According to r2SCAN, a Si vacancy near the interface of SiO2 on 4H-SiC(11-20) (6.8 Å into the 4H-SiC from interface 2, at a site bonded to 4 C) (remark: one site in one model; a metastable level in HSE06; the defect moves or rebonds away from this site; the same calculation in HSE06 missed its lab check) has a position of the +1/-1 charge transition level relative to the valence-band maximum of 4H-SiC of 1.43 eV.